At the rev-vdW-DF2 level, the band of the O-H stretch of OH bonded to Si (2 modes per cell) at the reacting site before the step O-H* + Si(nPr)Cl3 → O-Si(nPr)Cl2* + HCl on α-cristobalite SiO2(101) surface with 4.9 single silanol groups per nm² (A_cell = 1.6 nm²) shows a ⟨d⟩ of the stretching bonds of 0.976 Å.
According to PBEsol, the band of the Si-H stretch of SiH bonded to Ge and two Si (one mode per cell) at the reacting site after the step SiH4(g) → SiH3* + H* (at the two atoms of one dimer (bare Si and bare Ge)) on Si (001) (2×1 phase, H-capped elsewhere) (A_cell = 2.4 nm²) (remark: the product may have lower forms) has a ⟨d⟩ of the stretching bonds of 1.506 Å.
At the PBEsol level, the band of the N-C stretch of CH3 bonded to N (mixed with the rock of CH3 bonded to C; the higher in wavenumber of 2 such; one mode per cell) at the reacting site after the step Hf(NEtMe)4 → Hf(NEtMe)3* + NEtMe* on bare beta-Si3N4 (0001) (A_cell = 1.5 nm²) (remark: the product may have lower forms) shows a ⟨d⟩ of the stretching bonds of 1.451 Å.